DFT results

HSE run on GaN, chromium atom occupying a gallium lattice site, charge +1, spin 1, about C3v symmetry, nucleus: Ga with 4 N at 1.94 to 1.95 Å, 5.52 Å from the atom with the most spin, mean of 3 alike (remark: the isotropic part lacks core polarization) finished: isotropic ⁶⁹Ga hyperfine coupling a = 0.98 MHz, axial ⁶⁹Ga hyperfine coupling b (A∥ = a + 2b) = 0.12 MHz